Simulation summary

| crystal | symmetry | theory | nickel 3d occupation number per atom | EF-referenced center of mass of the occupied Ni 3d partial DOS [eV] | copper 3d occupation number per atom | EF-referenced center of mass of the occupied Cu 3d partial DOS [eV] | zinc 3d occupation number per atom | EF-referenced center of mass of the occupied Zn 3d partial DOS [eV] |
|---|---|---|---|---|---|---|---|---|
| CuNi₄Zn₃ | No. 166 | r2SCAN | 9.1 | -1.82 | 9.8 | -2.99 | 10 | -7.45 |